{"compound": "antipolar Pbca-Hf0.25Zr0.75O2 with 6.25% of the host cations replaced by yttrium and 1.56% of the oxygen sites left vacant to compensate", "system": "relaxed lattice parameters and positions (zero stress), one Zr23Hf7Y2O63 SQS, no configurational averaging", "method": "r²SCAN+rVV10", "O effective coordination number": 3.4, "average length of bonds to O [Å]": 2.146}
{"compound": "transition state of the first step in aqueous-phase Al-As cleavage of the AlAs model compound AlCl2(H2O)-AsH2 by H2O", "system": "3 further explicit waters, in pure water, hydrolysis; at this point: H transfer", "method": "B3LYP-D4/C-PCM", "Al–As_LG distance (LG: leaving group) [Å]": 2.457, "imaginary frequency (absolute value) [cm-1]": 1082}
{"compound": "alpha-aluminum oxide", "space_group": "R-3c, rhombohedral", "system": "point defect Fe(i), orientation-averaged, defect charge +1, spin moment 3 μB, concentration 1·10²⁰ cm⁻³, neglecting scattering by free electrons and holes", "method": "HSE06 (partly with r²SCAN force constants) + T-matrix and Boltzmann transport", "remark": "the same calculation in r2SCAN missed its lab check on dopants that give free carriers; the defect's scattering is probably a little low; leaves out scattering by the defect's spin or reorientation", "lattice thermal conductivity κL at 200 K [W/m·K]": 42.9, "lattice thermal conductivity κL at 400 K [W/m·K]": 20.2, "lattice thermal conductivity κL at 600 K [W/m·K]": 13.9}
{"compound": "intermediate in the aqueous cleavage of the Si-O bond of Si(CH=CH2)(CH3)2-OSiH3 (a cluster model of a silylated oxide or low-k film) by F⁻", "system": "3 further explicit waters, etchant at 1 mol/L, associative path; at this point: adduct", "method": "B3LYP-D4/C-PCM", "Si–O_LG distance (LG: leaving group) [Å]": 1.834, "new Si–F bond length [Å]": 1.921, "angle between the newly formed bond and the leaving-group bond [degrees]": 175}
{"compound": "OC(O)CC(O)O* → CC(O)O* + CO2* on Ir(100)", "method": "harmonic transition-state theory on r²SCAN+rVV10//rev-vdW-DF2", "remark": "the same calculation in rev-vdW-DF2 missed its lab check on barriers", "log10(k1/s⁻¹), forward step, T = 200 °C": 0.4, "log10(k1/s⁻¹), forward step, T = 300 °C": 2.7, "log10(k1/s⁻¹), forward step, T = 400 °C": 4.4, "log10 of the reverse reaction rate per site in s⁻¹ at unit coverages and 300 °C": 4.5}
{"compound": "gas-phase oxidative addition NbCp(CO)3 + H2O → NbHCp(OH)(CO)3", "method": "transition-state theory with Eckart tunneling on ωB97M-V//ωB97X-D3(BJ)", "remark": "this method missed its lab check on rates; may be far slower at low pressure", "log10 of the bimolecular rate constant in cm³/(molecule·s) at 100 °C (high-pressure limit)": -17.4, "log10 of the bimolecular rate constant in cm³/(molecule·s) at 200 °C (high-pressure limit)": -16.6, "log10 of the bimolecular rate constant in cm³/(molecule·s) at 300 °C (high-pressure limit)": -16.0, "log10 of the bimolecular rate constant in cm³/(molecule·s) at 400 °C (high-pressure limit)": -15.6}
{"compound": "SH/H-terminated Ge(100)-(2×1) (one of each per dimer, all SH on the same side of the dimer row)", "system": "Hf atom (in Cl3Hf; bonded to 3 Cl, and to 2 S of the surface) of the adsorbed product of the step S-H* + HfCl4 → S-HfCl3* + HCl, adsorbed at an areal density of 0.78/nm²", "method": "r²SCAN ΔSCF on r²SCAN+rVV10 geometries", "remark": "its lab check passed, but had no case like this; its calibration, in a metal, may not carry over; the product may have lower forms; less sure, as electrons probably drifted into a level that the hole pulls down; less sure for a transition metal in a compound", "Hf 4f7/2 core-level binding energy (CLBE, from the surface's pre-adsorption vacuum level, aligned to one measured peak) [eV]": 21.75}
{"compound": "HF-covered tetragonal SrTiO3(001), SrO-terminated, at 14.9 HF per nm², starting from the bare surface", "system": "in-plane supercell area: 1.21 nm2", "method": "r²SCAN+rVV10", "remark": "a rebuilt layer, which a real surface needn't reach", "average Bader charge on added H atoms coordinated to 1 O [e]": 0.64, "mean bonded H-O interatomic distance, added H attached to 1 O [Å]": 0.983}
{"compound": "inward diffusion of F at the Si-terminated tetragonal WSi2(112) surface", "system": "the most weakly bound atom of an adsorbed layer of 9.7 F atoms/nm² (8 per cell), with the others left on the surface, from its most stable site on the surface to that up to 2.15 Å deep", "method": "rev-vdW-DF2", "remark": "not checked against measurements; metastable, as a structure with another adatom moved lies lower; the saddle leads to a state with a displaced host atom; the saddle leads to a state with another adatom moved", "pre-exp. factor (300 °C) [s⁻¹]": 2.7e+12}
{"compound": "a shorted capacitor of polar (Pca21) Hf0.5Zr0.5O2 (111) between Pt(111) electrodes", "system": "6 cation planes thick, ordered alloy, fcc Pt strained to fit the film, abrupt single-domain model, polarization counted from cubic fluorite, with 1/2 O added and 1/2 H added for each outermost cation at its top interface, polarized toward the top interface, at the interface that the polarization points toward", "method": "r²SCAN+rVV10", "remark": "not checked against measurements; an electrode reconstructed; the film reconstructed here", "areal density of O-H bonds [per nm²]": 4.4, "shortest length of O-H bonds [Å]": 0.98, "mean length of O-H bonds [Å]": 0.99}
{"compound": "solid Fe(C5Me5)(C4H4N) (C4H4N has SMILES c1cc[n-]c1)", "system": "molecular crystal, space group P21/c, 4 formula units per primitive cell, an ordered model of a disordered crystal", "method": "rev-vdW-DF2", "D_calc [g/cm3]": 1.419, "lattice parameter along the unique axis [Å]": 13.265, "lowest zone-center optical phonon frequency [cm-1]": 28}
{"compound": "initially bare C-type (bixbyite) Y2O3(111) after 2-for-1 substitution of Br for O at 6.2 O sites per square nanometer", "system": "reaction O(surface) + Br2(g) → 2 Br(surface) + 1/2 O2(g), in-plane supercell area: 1.94 nm2", "method": "r²SCAN+rVV10", "remark": "not checked against measurements; a rebuilt layer, which a real surface needn't reach", "avg. reaction energy, zero to current coverage [eV]": -0.68}
{"compound": "α-cristobalite SiO2(101) with 4.9 single silanols per nm²", "system": "band of the Si-O stretch of O bonded to Hf and Si (mixed with the Hf-O stretch of O bonded to Hf and Si; O-C stretch of CH3 bonded to O; one mode per cell) at the reacting site before the step O-Hf(OMe)3* + H2O → O-Hf(OH)(OMe)2* + MeOH (earlier: Hf(OMe)4 monomer binds at O-H and loses OMe as MeOH), 1.6 nm² cell", "method": "GGA-PBEsol", "remark": "not checked against measurements; rough, from few k-points", "absolute IR intensity A per cell (E ∥ surface, both directions summed) [km/mol]": 190}
{"compound": "the reaction Cu(hfac)(vtms)* → Cu(vtms)* + hfac* on Al-terminated θ-CuAl2(001) precovered with 13.7 H per nm²", "system": "1.83 nm² cell, hfac: hexafluoroacetylacetonate, vtms: vinyltrimethylsilane, SiC5H12", "method": "harmonic transition-state theory on rev-vdW-DF2", "remark": "this method missed its lab check on clean surfaces' barriers; the surface itself rearranges; the layer rearranges into a higher form than its reference, and a lower one may exist; it may split as it lands; may include a further rebuilding of the surface; may be too fast, as any rise to the separated fragments isn't counted", "log10(k1/s⁻¹), forward step, T = 200 °C": 12.3, "log10(k1/s⁻¹), forward step, T = 300 °C": 12.3, "log10(k1/s⁻¹), forward step, T = 400 °C": 12.4}
{"compound": "the reaction N2O* → N2* + O* on Ru(0001) precovered with 9.8 O per nm²", "system": "1.02 nm² cell", "method": "harmonic transition-state theory on RPBE//rev-vdW-DF2", "remark": "the barrier may be too high, as the path starts above the reactants' lowest state", "log10(k1/s⁻¹), forward step, T = 200 °C": 5.0, "log10(k1/s⁻¹), forward step, T = 300 °C": 6.2, "log10(k1/s⁻¹), forward step, T = 400 °C": 7.1, "log10 of the reverse reaction rate per site in s⁻¹ at unit coverages and 300 °C": -10.9, "log10 γ (reaction probability per gas-phase collision with the surface, no blocking by the layer, 300 °C)": -9.0}
{"compound": "amorphous HfO2 film on a monolayer of WSe2", "system": "O atom (bonded to 3 Hf at 2.03 to 2.18 Å; 2.7 Å from the defect's centre; 6.3 Å into the amorphous HfO2 from the other interface) at interstitial H (charge -1; 6.6 Å into the amorphous HfO2 from the interface) in a stack", "method": "r²SCAN ΔSCF on HSE06+D3(BJ) geometries", "remark": "atoms' shifts narrowly missed their lab check; one small model of the interface; includes a wider rearrangement of the stack", "O 1s core-level shift relative to the same atom in the defect-free structure [eV]": -0.10}
{"compound": "silicon-I", "system": "In(Si)-Pt(Si) associate, charge 0, spin 1/2, about Cs symmetry, nucleus: Si with 3 Si at 2.32 to 2.34 Å and 1 In at 2.54 Å, 6.22 Å from the atom with the most spin", "method": "HSE", "site spin magnetisation (Voronoi-cell integration) [electrons]": 0.049, "Ns↑ − Ns↓ in the atom's PAW sphere [electrons]": 0.003, "PAW-sphere p spin population of the atom [electrons]": 0.021}
{"compound": "W on Hf's site near the interface of monoclinic HfO2(001) on amorphous SiO2", "system": "1.1 Å into the monoclinic HfO2 from interface 2, at a site bonded to 7 O, Fermi level at the VBM of monoclinic HfO2, against bcc W and hcp Hf", "method": "r²SCAN", "remark": "one site in one model; includes a wider rearrangement of the stack; not checked against measurements", "ΔHf (q = -2) [eV]": 15.17, "ΔHf (q = -3) [eV]": 20.17}
{"compound": "CH3OH on Rh(100)", "method": "optB88-vdW//rev-vdW-DF2", "remark": "the same calculation in rev-vdW-DF2 missed its lab check on binding energies", "adsorption Gibbs free energy ΔG_ads(T, p) at T = 200 °C and p = 10 Pa, harmonic approximation [eV]": 0.44, "adsorption Gibbs free energy ΔG_ads(T, p) at T = 300 °C and p = 10 Pa, harmonic approximation [eV]": 0.67, "adsorption Gibbs free energy ΔG_ads(T, p) at T = 400 °C and p = 10 Pa, harmonic approximation [eV]": 0.89}
{"compound": "gas-phase oxidative addition Rh(EtCp) + CH3CH2I → Rh(C2H5)(EtCp)I", "method": "ωB97X-D3(BJ)", "entropy of reaction at 298 K and 1 bar [J/(mol K)]": -211.6, "ΔZPVE from reactants to products [kJ/mol]": 5.7}
{"compound": "orthorhombic zirconium disilicide", "space_group": "Cmcm, orthorhombic", "system": "B trapped at a vacancy of Si, energetically most favorable Si site, B adjacent to 2 Si", "method": "r²SCAN", "shortest B-Si interatomic distance [Å]": 2.09, "off-center displacement of B from the vacancy at the nearest ideal Si site [Å]": 0.27}
{"compound": "a-In-Ga-O (cation ratio In:Ga = 2:1)", "system": "O atom (bonded to 2 In and 1 Ga; 2.90 Å from the defect) at interstitial H (charge +1; as a hydroxyl; nearest metals Ga at 2.3 Å, In at 2.4 Å, Ga at 2.6 Å, In at 3.0 Å and In at 3.4 Å)", "method": "HSE06 on r²SCAN geometries", "remark": "such values missed their lab check; a learned potential made the glass", "¹⁷O quadrupolar coupling constant C_Q [MHz]": 5.91}
{"compound": "cubic AlGa3P4", "space_group": "P-43m, cubic", "system": "point defect Ca(Al), ordered compound, μi set to the pure elements", "method": "rev-vdW-DF2 with HSE06 band edges", "remark": "not converged with the cell's size; not checked against measurements", "formation energy ΔEf with the Fermi level at the center of the bandgap [eV]": 1.22, "favoured charge state with the Fermi energy at the middle of the band gap [e]": -1}
{"compound": "normal As–As bond plus one extra O atom near the interface of Al2O3 with As-terminated GaAs(001)", "system": "top interface Al2O3/GaAs(001) with As termination, no. 1, 1.0 Å on the GaAs side", "method": "HISS", "remark": "one site in one model; the passivant doesn't stay bonded at the defect; the defect moves or rebonds away from this site; includes a wider rearrangement of the stack; not checked against measurements", "binding energy with respect to atomic O (positive = exothermic binding), q = 0 → 0 [eV]": 4.76, "binding energy with respect to atomic O (positive = exothermic binding), q = -1 → -1 [eV]": 5.12, "O binding energy Eb (free-atom reference, EF at the GaAs VBM, positive = bound) [eV]": 4.76, "O binding energy Eb (free-atom reference, positive if bound, EF at GaAs midgap) [eV]": 4.76}
{"compound": "amorphous In-Ga-Zn oxide (In:Ga:Zn = 3:2:1)", "system": "O atom (bonded to 3 Ga; to 1 In and 2 Ga without the defect; 1.95 Å from the defect) at interstitial H (charge -1; as a hydroxyl; nearest metals Ga at 2.4 Å, Ga at 2.5 Å, In at 2.6 Å, In at 2.9 Å and Ga at 3.3 Å)", "method": "LAK on r²SCAN geometries", "remark": "such values missed their lab check; a learned potential made the glass; metals trap two of the electrons, and in HSE06 such forms are almost never as stable as charge +1", "¹⁷O quadrupolar coupling constant C_Q [MHz]": 3.54}
{"compound": "ZnF2(101)", "system": "reaction Zn* + 2 F* + HCl(g) → Zn vacancy + ZnFCl(g) + HF(g) at a top Zn atom (originally bonded to 5 F), in-plane supercell area: 1.32 nm2", "method": "r²SCAN+rVV10", "remark": "this method missed its lab check on which materials etch", "overall reaction energy, normalised to the number of atoms removed [eV]": 3.05}
{"compound": "freestanding hexagonal BN monolayer with one B atom replaced by Sb and one H atom adsorbed next to it", "method": "rev-vdW-DF2", "preferred charge state when the Fermi level lies at the middle of the band gap [e]": 0.00}
{"compound": "interstitially incorporated Co in amorphous GeSe", "system": "charge state q = 0, arithmetic mean over cells", "method": "r²SCAN+rVV10 on r²SCAN geometries", "remark": "not checked against measurements; a learned potential made the glass; an electronic state is unsure; a lower path may be missing; charge or spin leaves the guest in some cells", "activation barrier for moving 10 Å from the ground-state site [eV]": 1.40}
{"compound": "initial complex formed between Mo(NH2)Cl4 and NH3 in the gas phase before protolytic cleavage to Mo(NH2)2Cl3 and HCl", "system": "S = 1/2", "method": "PBE0-D3(BJ)//ωB97X-D3(BJ)", "remark": "not checked against measurements", "ΔH_298 with respect to the isolated reactants [kJ/mol]": -92.4}
{"compound": "a-In–Ga–Zn–O with cation ratio In:Ga:Zn = 3:1:1", "system": "Zn atom (bonded to 4 O; 3.73 Å from the defect) at an O vacancy holding one H (charge +1; as H on metal; the missing O was bonded to 1 In and 2 Ga; nearest metals Ga at 1.9 Å, Ga at 2.2 Å, In at 2.8 Å, In at 3.4 Å and In at 3.5 Å)", "method": "HSE06 on r²SCAN geometries", "remark": "such values missed their lab check; a learned potential made the glass; the sign means little, as η is near 1", "nuclear quadrupole coupling constant C_Q of ⁶⁷Zn [MHz]": -20.1}
{"compound": "acetic acid adsorbed on β-Si3N4(10-10) with 4.5 NH2 and 4.5 NH per nm²", "system": "non-dissociative adsorption, θ = 0.76 nm⁻²", "method": "r²SCAN+rVV10", "remark": "not checked against measurements", "adsorption energy (negative if bound) [eV]": -0.98}
{"compound": "monoclinic HfO2", "space_group": "P21/c", "system": "Ca on Hf's site next to a vacancy of O, on the O site with 3 Hf neighbours at a mean 2.08 Å, net spin 0 μB at charge +2 and 1 μB at charge +1, in a metastable form at charge +1", "method": "DD-r²SCAN", "remark": "one charge is never the lowest (negative U); such values missed their lab check", "photoluminescence linewidth at 0 K for recombination of a conduction-band electron with the defect in charge state +2 [eV]": 0.49}